First-principles data

According to vdW-DF-cx, monoclinic MgGeSbAsO8 (Cm, no. 8) has an electron band mass of 0.31 m0. At the HSE06 level, monoclinic Mg3Zn3S2TeSe3 (Cm, no. 8) shows an electron band mass of 0.19 m0. According to r2SCAN, triclinic MgCu2SiS2TeSe (P1, no. 1) has an electron band mass of 0.24 m0. According to r2SCAN, trigonal Ba2SrSb2 (P-3m1, no. 164) has an electron band mass of 0.40 m0. According to r²SCAN+D3(BJ), rhombohedral MgPtO3 (R3c, no. 161) has an electron band mass of 1.71 m0. At the LDA level, Pb2Hg3Te5 (I-4m2) shows an electron band mass of 0.40 m0. At the r²SCAN+SOC level, rhombohedral RaAl2H6 (R3m, no. 160) shows an electron band mass of 0.64 m0. According to r2SCAN, trigonal InGa5P3As3 (P3m1, no. 156) has an electron band mass of 0.09 m0. At the PBEsol level, InGa2AlO6 (R-3) shows an electron band mass of 0.26 m0. At the r2SCAN level, orthorhombic KNaCa2I2Br4 (Amm2, no. 38) (remark: doubtful) shows an electron band mass of 0.40 m0. At the BEEF-vdW level, NaKZnS2 (P3m1) shows an electron band mass of 0.14 m0. According to rVV10, triclinic ZrTiS4Br3Cl (P1, no. 1) (remark: doubtful) has an electron band mass of 3.19 m0. According to r²SCAN+SOC, Mg2Zn3CdS2Se4 (P1) has an electron band mass of 0.18 m0. At the PBEsol level, orthorhombic In3Al2P5 (Imm2, no. 44) shows an electron band mass of 0.12 m0. According to mBEEF, CaSiAs2 (I-42d) has an electron band mass of 0.49 m0. According to r²SCAN+D3(BJ)-ATM, tetragonal Rb2GeF2Cl4 (I4/mmm, no. 139) has an electron band mass of 0.68 m0. At the EV93 level, monoclinic YNbO4 (P2/c, no. 13) shows an electron band mass of 2.12 m0. At the PBEsol level, chalcopyrite ZnSiN2 shows an electron band mass of 0.35 m0. According to AM05, cubic LiAgS (F-43m, no. 216) has an electron band mass of 0.12 m0. At the HSE06 level, Cu2In4SbPTe4 (C222) shows an electron band mass of 0.06 m0. At the r2SCAN level, monoclinic Cs2KInBr2Cl2 (P2/m, no. 10) shows an electron band mass of 0.70 m0. According to PBEsol, rhombohedral Li2AgBiI6 (R3, no. 146) has an electron band mass of 0.58 m0. According to TPSS, LaTlS2 (R-3m) has an electron band mass of 1.01 m0. According to PBEsol, monoclinic Ge5Si (P21, no. 4) has an electron band mass of 0.11 m0. According to r²SCAN+D3(BJ), tetragonal BaHN (I4mm, no. 107) has an electron band mass of 0.46 m0. According to BEEF-vdW, rhombohedral BiSbIn2O6 (R3, no. 146) has an electron band mass of 1.71 m0. According to PBEsol, KLa2FeO6 (R-3) has an electron band mass of 1.69 m0. At the r²SCAN+D3(BJ) level, monoclinic As4Se5 (P21/m, no. 11) shows an electron band mass of 0.53 m0. At the r2SCAN level, orthorhombic ScAl2N3 (Imm2, no. 44) shows an electron band mass of 0.52 m0. At the PBEsol level, orthorhombic Rb3AgI4 (Cmmm, no. 65) shows an electron band mass of 0.32 m0. According to r²SCAN+rVV10, orthorhombic Ag2CdHfSe2Te2 (Fmm2, no. 42) (remark: doubtful) has an electron band mass of 0.71 m0. At the LMBJ level, BeGa2SiN4 (I-42m) shows an electron band mass of 0.35 m0.